First-principles data

A Zn atom (bonded to 5 O at 1.95 to 2.31 Å) in reduced-density amorphous InGaZnO4 (ρ = 5.53 g cm⁻³) (defect-free, quenched sample 2) was studied in r2SCAN with semicore states (remark: such values missed their lab check; a learned potential made the glass), where its ⁶⁷Zn NMR quadrupolar coupling parameter C_Q equals -22.7 MHz.